Computed values

amorphous gallium-zinc oxide (5:1 Ga:Zn), O atom (bonded to 3 Ga; 3.01 Å from the defect) at an O vacancy holding one H (charge +1; as H on metal; the missing O was bonded to 3 Ga; nearest metals Ga at 1.8 Å, Ga at 2.3 Å, Ga at 3.1 Å, Zn at 3.1 Å and Ga at 3.5 Å) | LAK on r²SCAN geometries (remark: such values missed their lab check; a learned potential made the glass) | quadrupole coupling C_Q of ¹⁷O 5.05 MHz
A-type La2O3, yttrium-for-lanthanum substitution next to a hydrogen interstitial, charge 0, spin 1/2, about Cs symmetry, nucleus: Y with 7 O at 2.24 to 2.74 Å, part of the defect, 4.8 Å from the atom with the most spin | HSE06 (remark: this charge is never the stable one) | net spin on the atom (in its Voronoi cell) 0.002 electrons | net s spin on the atom (in its PAW sphere) 0.001 electrons | net p spin on the atom (in its PAW sphere) 0.002 electrons | net d spin on the atom (in its PAW sphere) 0.002 electrons
ordered Hf0.5Zr0.5O2 (Pc), lanthanum-for-zirconium substitution next to a titanium-for-hafnium substitution, polar orthorhombic phase, Hf and Zr in alternate (001) planes, charge -2, spin 1/2, about C1 symmetry, nucleus: Hf with 7 O at 2.05 to 2.27 Å, 3.56 Å from the atom with the most spin | HSE06 | net spin on the atom (in its Voronoi cell) 0.001 electrons | net d spin on the atom (in its PAW sphere) 0.001 electrons
a-InGaZnO4 (low density, 5.53 g/cc), O atom (neighbours Ga at 1.84 Å (which has 4 O), Ga at 1.85 Å (4 O), In at 2.17 Å (3 O); 2.86 Å from the defect) at an O vacancy holding one H (charge 0; as H on metal; the missing O was bonded to 4 In; nearest metals In at 2.2 Å, In at 2.3 Å, In at 2.6 Å, In at 2.7 Å and Ga at 3.6 Å) | r2SCAN (remark: a learned potential made the glass; this form is never the stable one in HSE06) | net s spin on the atom (in its PAW sphere) 0.012 electrons | net p spin on the atom (in its PAW sphere) 0.057 electrons
Si(100)-(2×1) with the dangling bond of every dimer atom saturated by one Cl, surface Si atom (bonded to 3 Si, and to Si of the adsorbate; 1.9 Å below the adsorbate-free surface's top heavy atom) beside reacted SiH2 (turned into ClH2Si (with Cl from the slab, on Si)), surface concentration Γ = 0.85 nm⁻² | r²SCAN+rVV10 (remark: other products may be lower) | shortest bond length Si-Si 2.37 Å | longest bond length Si-Si 2.43 Å | bond length Si-Si (to the adsorbate) 2.37 Å
cubic Y2O3 (Ia-3), Ge on Y's site next to Hf on Y's site, in its lowest form at each charge | DD-r²SCAN (remark: not checked against measurements) | relaxation volume (charge -1, Fermi level at the valence band top) 0.2 Å³ | relaxation volume (charge -1, Fermi level at the conduction band bottom) -4.5 Å³
gaseous HfCl4(OMe2), name: tetrachloro(dimethyl ether)hafnium | binary-encounter-Bethe (BEB) theory on G0W0 levels//ωB97X-D3(BJ) (remark: not checked against measurements) | total electron-impact ionization cross section at 12 eV 0.248 Å² | total electron-impact ionization cross section at 15 eV 3.35 Å² | total electron-impact ionization cross section at 20 eV 9.31 Å² | total electron-impact ionization cross section at 30 eV 17.5 Å² | total electron-impact ionization cross section at 50 eV 24.0 Å² | total electron-impact ionization cross section at 70 eV 25.3 Å²
zinc-blende ZnSe (F-43m), indium-for-zinc substitution next to a nitrogen-for-selenium substitution, charge 0, atom: In with 1 N at 2.12 Å and 3 Se at 2.64 to 2.65 Å, part of the defect | PBEsol ΔSCF on r²SCAN geometries (remark: such values missed their lab check, which had only other elements) | core-level In 3d binding-energy shift (relative to In on Zn's site at charge +1) -0.54 eV
bare (11-20) face of AlN, neutral Sb atom on N's site, in-plane supercell area of 1.07 nm² | r²SCAN+rVV10 (remark: includes a rearrangement of the surface; charges from the smooth valence density) | Bader charge of the Sb atom (in the top atomic layer) -1.75 e | Bader charge of the Sb atom (in the second atomic layer) -1.99 e | Bader charge of the Sb atom (in the third atomic layer) -2.09 e | Bader charge of the Sb atom (in the fourth atomic layer) -2.07 e
amorphous SiO2 with 4.1 OH per nm², reaction (O)2AlCl* + H2O → (O)2Al(OH)* + HCl (co-reactant's ligand exchange; following O-H* + AlCl3 → O-AlCl2* + HCl and then O-H* + O-AlCl2* → (O)2AlCl* + HCl; the grafted Al is bonded to two O and one OH of the surface), 1.45 nm² cell | HSE06-D3(BJ)//r²SCAN+rVV10 with a ωB97M-V cluster correction (remark: r2SCAN+rVV10 missed its lab check on barriers; a lower path may exist; no saddle was found; one patch of a glass that a learned potential made) | activation barrier (from the adsorbed state) 1.83 eV | overall barrier (largest rise from any state to a later one, desorption included) 1.83 eV
3C-SiC (F-43m), nitrogen-for-carbon substitution next to a silicon monovacancy, 3C phase, defect charge -1, total spin 1, near-C3v symmetry | PBEsol on HSE06 geometries | net spin on all the C atoms 1.84 electrons | net spin on all the N atoms 0.01 electrons | net spin on all the Si atoms 0.15 electrons
the aqueous cleavage of the Si-Ge bond of SiH(GeH3)(OH)-GeH3 (a cluster model of SiGe) by NH2O⁻, 3 further explicit waters, etchant at 1 mol/L, an alternative to the lowest path found, associative path | r²SCAN-D4/SMD//B3LYP-D4 (remark: this method missed its lab check; ωB97M-V's barriers for Ge and SiGe are far above those from measured etch rates) | Gibbs energy barrier at 25 °C (largest rise from the reactants or any minimum reached first) 46.2 kJ/mol